When Ar trapped at a vacancy of Pt in PtAl2 (space group Fm-3m) is calculated with PBEsol on rescaled r²SCAN geometries (remark: not checked against measurements; the lowest interstitial has a host atom off its site, which may take a high barrier to reach; in the undisturbed crystal it would dissolve less, bind to vacancies much more strongly and perhaps move faster), the log10 of the vacancies per host atom needed to trap half of the Ar (100 °C) is -23.5, the log10 of the vacancies per host atom needed to trap half of the Ar (400 °C) is -13.0 and the log10 of the vacancies per host atom needed to trap half of the Ar (800 °C) is -8.1.